FePt2Ga in I4/mmm (-2% uniaxial strain along [001]) was studied in PBEsol, where its lattice constant a equals 3.929 Å, its lattice constant c equals 7.179 Å, its density equals 15.45 g/cm³, its mean distance to the nearest neighbour equals 2.661 Å, its shortest distance from Pt to its first shell of neighbours equals 2.661 Å and its longest distance from Pt to its first shell of neighbours equals 2.778 Å.